First-principles data

formula; system; theory; remark; result
β-Si3N4 (0001) surface without adsorbates; C atom (bonded to H, 2 C and Hf) of intact adsorbed HfCp(NMe2)3, θ = 0.67 nm⁻²; r²SCAN on r²SCAN+rVV10 geometries; "the surface is metastable, as it has a lower form; partly dissociated, with a bond stretched by over 18%; at best metastable, as a reacted form is lower; less sure, as electrons probably drifted into a level that the hole pulls down"; "Bader atomic charge q(C) in the core-hole final state, hole charge counted -1.31 e; ΔN_Bader of the adsorbate (core-hole state minus ground state, overestimates charge transfer) 0.24"
hydroxylated monoclinic HfO2(-111), with 2.3 terminal OH, 2.3 bridging OH and 2.3 H2O per nm²; "C atom (bonded to 3 H and Si; one of 3 alike) of intact adsorbed SiMe3Cl, coverage 0.76 per nm²"; r²SCAN on r²SCAN+rVV10 geometries; -; "Bader charge on C in the ground state -0.73 e; Bader atomic charge q(C) in the core-hole final state, hole charge counted -1.39 e; ΔN_Bader of the adsorbate (core-hole state minus ground state, overestimates charge transfer) 0.06; CLS_max − CLS_min for C 1s over like atoms (initial state) 0.28 eV"
α-cristobalite SiO2(101) with 4.9 single silanols per nm²; "C atom (in C10H10LaO3; bonded to H and 2 C; C-C 1.38 to 1.42 Å) of the adsorbed product of the step O-La(C5H5)2* + O3 → O-La(C5H5)(C5H5O3)* (earlier: LaCp3 binds at O-H and loses Cp as CpH), coverage 0.61 per nm²"; r²SCAN on r²SCAN+rVV10 geometries; "the product may have lower forms; less sure, as electrons probably drifted into a level that the hole pulls down"; "Bader atomic charge q(C) in the core-hole final state, hole charge counted -1.20 e; ΔN_Bader of the adsorbate (core-hole state minus ground state, overestimates charge transfer) 0.13"
4H-SiC; Be_Si defect, 4H polytype, charge -2, on the Si site with 4 C at 1.89 to 1.90 Å, atom: C with 3 Si at 1.83 to 1.84 Å and 1 Be at 1.90 Å, 1.9 Å from the defect; r2SCAN meta-GGA; -; "ground-state Bader charge of C -2.75 e; change in C Bader charge relative to the perfect crystal -0.02 e"
pristine TiN (100) facet; "C atom (bonded to 3 H and N; one of 8 alike) of intact adsorbed Sn(NMe2)4, θ = 0.86 nm⁻²"; r²SCAN on r²SCAN+rVV10 geometries; at best metastable, as a reacted form is lower; "Bader charge on C in the ground state 0.34 e; CLS_max − CLS_min for C 1s over like atoms (initial state) 0.47 eV"